Computed values

3C-carborundum [No. 216]
functional: MACE-MPA-0 (machine-learned potential)
energy relative to the P63mc (form 1) phase: -2.47 meV per atom

cubic cadmium monosulfide [No. 216], biaxial ε∥ = -1.5%, (110) plane
functional: PBEsol
theoretical density: 4.906 g/cm³
average nearest-neighbor distance ⟨dNN⟩: 2.512 angstrom
shortest Cd–X distance (X in the first shell): 2.512 angstrom
largest Cd–ligand distance in the first coordination shell: 2.517 angstrom
ε⊥ (normal to the (110) plane): 1.587 %
measured: unstrained CdS (cubic, F-43m): density = 4.82 g/cm³